We ran transition-state theory on r2SCAN+rVV10 on the reaction [C3H8N]* + HfCp(NMe2)3 → NMe2* + [C3H8N]Hf(C5H5)(NMe2)2* (HfCp(NMe2)3 = (cyclopentadienyl)tris(dimethylamido)hafnium) at a full inhibitor layer of trimethylamine (bound by NMe3 → C3H8N* + ½ H2; 3.4 per nm²) on bare W(110) slab (at a gas pressure of 10 Pa, in a 1.48 nm² simulation cell) (remark: not checked against measurements; from a constrained structure, not a true saddle; with estimated vibrations) and found that its log10 A (s⁻¹), reaction from the adsorbed state, 250 °C is 8.2 and its log10 of the forward rate constant from the adsorbed state (s⁻¹) at 250 °C is -22.2.

We ran transition-state theory on r2SCAN+rVV10 on the reaction N-H* + MoOF4 → N-MoOF3* + HF on β-Si3N4(0001) with 6.0 OH and 6.0 NH per nm² (1.50 nm² cell, gas at 10 Pa) (remark: this method missed its lab check on sticking probabilities; a lower path may exist; includes a surface proton's move; the slab has a lower form; with estimated vibrations) and found that its log10 A (s⁻¹), reaction from the adsorbed state, 250 °C is 13.2 and its log10 of the forward rate constant from the adsorbed state (s⁻¹) at 250 °C is -8.2.

We ran transition-state theory on r2SCAN+rVV10 on the reaction O-H* + Ru(cymene)(chd) → O-Ru(chd)(cymene·H)* (Ru(cymene)(chd) = (1,3-cyclohexadiene)(p-cymene)ruthenium) at a full inhibitor layer of acetic acid (bound by AcOH + OH* → C2H3O2* + H2O; 3.4 per nm²) on amorphous SiO2 with 4.1 OH per nm² (1.45 nm² cell, gas at 10 Pa) (remark: not checked against measurements; an unconfirmed saddle; one patch of a glass that a learned potential made; the slab has a lower form; with estimated vibrations) and found that its log10 A (s⁻¹), reaction from the adsorbed state, 250 °C is 12.2 and its log10 of the forward rate constant from the adsorbed state (s⁻¹) at 250 °C is -14.0.

When the reaction O-[C3H9Si]* + MoCl5 → O-MoCl4* + [C3H9Si]Cl at a full inhibitor layer of (dimethylamino)trimethylsilane (bound by SiMe3(NMe2) + H* → SiC3H9* + C2H7N; 2.7 per nm²), less one molecule per cell, on amorphous Al$_2$O$_3$ with 7.2 OH/nm² (at a gas pressure of 10 Pa, in a 1.11 nm² simulation cell) is calculated with transition-state theory on r2SCAN+rVV10 (remark: not checked against measurements; one patch of a glass that a learned potential made; the slab has a lower form; with estimated vibrations), the log10 A (s⁻¹), reaction from the adsorbed state, 400 °C is 13.2 and the log10 of the forward rate constant from the adsorbed state (s⁻¹) at 400 °C is 0.7.

We ran transition-state theory on r2SCAN+rVV10 on the reaction SiMe3(NHSiMe3) → hmds* + H* (by N-H scission; SiMe3(NHSiMe3) = hexamethyldisilazane) on bare Cu(111) slab (at a gas pressure of 10 Pa, in a 0.88 nm² simulation cell) (remark: this method missed its lab check on sticking probabilities; crowded by its periodic images; with estimated vibrations) and found that its log10 A (s⁻¹), reaction from the adsorbed state, 250 °C is 11.5 and its log10 of the forward rate constant from the adsorbed state (s⁻¹) at 250 °C is -3.7.

We ran transition-state theory on r2SCAN+rVV10 on the reaction O-H* + HfCp2Me2 → O-Hf(C5H5)2Me* + CH4 (HfCp2Me2 = bis(cyclopentadienyl)dimethylhafnium) at a full inhibitor layer of acetylacetone (enol) (bound by Hacac + OH* → C5H7O2* + H2O; 3.3 per nm²) on amorphous HfO$_2$ with 6.7 OH/nm² (at a gas pressure of 10 Pa, in a 1.19 nm² simulation cell) (remark: not checked against measurements; a surface atom is drawn up, over an unknown barrier; an unconfirmed saddle; one patch of a glass that a learned potential made; with estimated vibrations) and found that its log10 A (s⁻¹), reaction from the adsorbed state, 250 °C is 11.3 and its log10 of the forward rate constant from the adsorbed state (s⁻¹) at 250 °C is -11.4.

We ran transition-state theory on r2SCAN+rVV10 on the reaction [C2H3O2]* + HfI4 → I* + [C2H3O2]HfI3* at a full inhibitor layer of acetic acid (bound by AcOH → C2H3O2* + ½ H2; 7.6 per nm²) on bare Ru(0001) slab (at a gas pressure of 10 Pa, in a 1.57 nm² simulation cell) (remark: not checked against measurements; with estimated vibrations) and found that its log10 A (s⁻¹), reaction from the adsorbed state, 250 °C is 13.0 and its log10 of the forward rate constant from the adsorbed state (s⁻¹) at 250 °C is -4.0.

When the reaction [C5H7O2]* + Ru(dmbd)(CO)3 → [C5H7O2]Ru(dmbd)(CO)2* + CO (Ru(dmbd)(CO)3 = tricarbonyl(2,3-dimethylbutadiene)ruthenium) at a full inhibitor layer of acetylacetone (enol) (bound by Hacac → C5H7O2* + ½ H2; 3.4 per nm²) on TiN(100) (clean surface) (at a gas pressure of 10 Pa, in a 1.78 nm² simulation cell) is calculated with transition-state theory on r2SCAN+rVV10 (remark: not checked against measurements; from a constrained structure, not a true saddle; its electronic state is in doubt; with estimated vibrations), the log10 A (s⁻¹), reaction from the adsorbed state, 250 °C is 11.1 and the log10 of the forward rate constant from the adsorbed state (s⁻¹) at 250 °C is -39.7.

When the reaction BuPO3H2 → C4H10O3P* + H* (by C-H scission; BuPO3H2 = butylphosphonic acid) on clean C54-TiSi$_2$(001) (at a gas pressure of 10 Pa, in a 1.57 nm² simulation cell) is calculated with transition-state theory on r2SCAN+rVV10 (remark: this method missed its lab check on sticking probabilities; other bonds change too; the slab has a lower form; with estimated vibrations), the log10 A (s⁻¹), reaction from the adsorbed state, 250 °C is 13.7 and the log10 of the forward rate constant from the adsorbed state (s⁻¹) at 250 °C is 2.4.

We ran transition-state theory on r2SCAN+rVV10 on the reaction OctPO3H2 → C8H18O3P* + H* (by C-H scission; OctPO3H2 = octylphosphonic acid) on bare Mo(110) (1.54 nm² cell, gas at 10 Pa) (remark: this method missed its lab check on sticking probabilities; crowded by its periodic images; with estimated vibrations) and found that its log10 A (s⁻¹), reaction from the adsorbed state, 250 °C is 12.9 and its log10 of the forward rate constant from the adsorbed state (s⁻¹) at 250 °C is 7.0.

We ran transition-state theory on r2SCAN+rVV10 on the reaction O-H* + Ru(tmm)(CO)3 → O-Ru(CO)3(tmm·H)* (Ru(tmm)(CO)3 = tricarbonyl(trimethylenemethane)ruthenium) at a full inhibitor layer of acetic acid (bound by AcOH + OH* → C2H3O2* + H2O; 4.5 per nm²), less one molecule per cell, on hydroxylated m-ZrO$_2$(-111) with 4.5 × 10¹⁴ bridging OH/cm² (at a gas pressure of 10 Pa, in a 1.33 nm² simulation cell) (remark: not checked against measurements; with estimated vibrations) and found that its log10 A (s⁻¹), reaction from the adsorbed state, 250 °C is 13.2 and its log10 of the forward rate constant from the adsorbed state (s⁻¹) at 250 °C is -5.5.

We ran transition-state theory on r2SCAN+rVV10 on the reaction Mo(NMe2)4 → Mo(NMe2)3* + NMe2* (with further changes of bonds; Mo(NMe2)4 = tetrakis(dimethylamido)molybdenum) on wurtzite CoO(0001) with 5.7 bridging OH per nm² (a model of cobalt's native oxide) (1.40 nm² cell, gas at 10 Pa) (remark: this method missed its lab check on sticking probabilities; an electron probably moves on adsorption; includes a rearrangement of the surface; with estimated vibrations) and found that its log10 A (s⁻¹), reaction from the adsorbed state, 250 °C is 12.1 and its log10 of the forward rate constant from the adsorbed state (s⁻¹) at 250 °C is 5.6.